Calculated properties

titanium vanadium carbide Ti2V3C4 (#12), (201)-oriented surface
functional: r2SCAN meta-GGA
specific surface energy: 2.29 J/m²